First-principles data

Within r2SCAN, P trapped at a vacancy of Si in WSi2 (I4/mmm) (P next to 5 W and 9 Si) (remark: not checked against measurements) is found to have an Eb of interstitial P to the vacancy (no ZPE, Eb > 0 for attraction) of 8.09 eV and a vacancy trapping energy of interstitial phosphorus with zero-point correction (positive when trapping is favorable) of 8.11 eV.
Phosphorus trapped by the titanium vacancy in dititanium nitride (Ti₂N) (P4₂/mnm, #136) (P coordinated by 5 Ti and 1 N, host N displaced from the lattice sites) was studied in PBEsol on rescaled r2SCAN geometries (remark: not checked against measurements; the lowest interstitial has a host atom off its site, which may take a high barrier to reach; in the undisturbed crystal it would dissolve less, bind to vacancies more strongly and perhaps move faster), where its Eb of interstitial P to the vacancy (no ZPE, Eb > 0 for attraction) equals 1.43 eV and its Eb(P–vacancy) for interstitial P (positive = bound, incl. r²SCAN ZPE) equals 1.45 eV.
The bound vacancy–phosphorus pair in aluminum (Al) (Fm3̄m, #225) (P coordinated by 12 Al) was studied in r2SCAN+rVV10 on rescaled r2SCAN geometries (remark: not checked against measurements), where its Eb of interstitial P to the vacancy (no ZPE, Eb > 0 for attraction) equals 2.81 eV and its Eb(P–vacancy) for interstitial P (positive = bound, incl. r²SCAN ZPE) equals 2.85 eV.
Within PBEsol on rescaled r2SCAN geometries, phosphorus trapped by the tantalum vacancy in ditantalum nitride (Ta₂N) (P3̄1m, #162) (P coordinated by 5 Ta and 1 N, host N displaced from the lattice sites) (remark: not checked against measurements; the lowest interstitial has a host atom off its site, which may take a high barrier to reach; in the undisturbed crystal it would dissolve less, bind to vacancies more strongly and perhaps move faster) is found to have an Eb of interstitial P to the vacancy (no ZPE, Eb > 0 for attraction) of 2.43 eV and an Eb(P–vacancy) for interstitial P (positive = bound, incl. r²SCAN ZPE) of 2.45 eV.
Within RPBE on rescaled r2SCAN geometries, phosphorus trapped by the nitrogen vacancy in tantalum mononitride (TaN) (P6̄2m, #189) (P coordination: 5 Ta + 2 N) (remark: not checked against measurements; the small cell strains the interstitial, raising its energy) is found to have an Eb of interstitial P to the vacancy (no ZPE, Eb > 0 for attraction) of 3.73 eV and an Eb(P–vacancy) for interstitial P (positive = bound, incl. r²SCAN ZPE) of 3.73 eV.